First-principles data

tetragonal Cu₂CaGeS₄ in I4̄2m, Cl substitutional on S, site fraction 1/16 by DFT-r2SCAN => calculated widest DOS gap near the Fermi level E_F 0.838 eV, calculated gap between the highest occupied and lowest unoccupied levels 0.305 eV